DFT results

Calculations on cleavage fracture on (001) planes in IrSi (space group No. 62) (MnP-type structure, axes b < a < c, cut between atomic planes 0.79 Å apart, with Si outermost on both sides) with DFT-r2SCAN yield a dangling-bond density of the as-cut surface of 33.3 per nm² and a longitudinal elastic constant normal to the plane of 409 GPa.
With DFT-r2SCAN, we obtain for cleavage fracture on (110) planes in CaO (space group No. 225) (cut between atomic planes 1.69 Å apart, with Ca and O outermost on both sides) a dangling-bond density of the as-cut surface of 24.6 per nm² and a longitudinal elastic constant normal to the plane of 225 GPa.
With DFT-r2SCAN, we obtain for cleavage fracture on (101) planes in TiO2 (space group No. 136) (rutile-type structure, cut between atomic planes 0.97 Å apart, with O outermost on both sides) a dangling-bond density of the as-cut surface of 15.9 per nm² and a longitudinal elastic constant normal to the plane of 458 GPa.